{"compound": "CaZn5", "space_group": "P6/mmm", "method": "GGA-PBEsol", "ρ_calc [g/cc]": 6.076, "mean nearest-neighbour distance [Å]": 2.653, "lattice parameter a [Å]": 5.288, "length of lattice vector c [Å]": 4.142, "average distance from the Ca site to its 18 nearest neighbors [Å]": 3.257, "measured": "a = 5.39, c = 4.22 Å (D2d)"}
{"compound": "In2BPAs2", "space_group": "I-4m2", "method": "GGA-PBEsol", "ρ_calc [g/cc]": 5.332, "mean nearest-neighbour distance [Å]": 2.358, "lattice parameter a [Å]": 3.874, "length of lattice vector c [Å]": 17.49, "average distance from the B site to its 4 nearest neighbors [Å]": 2.220}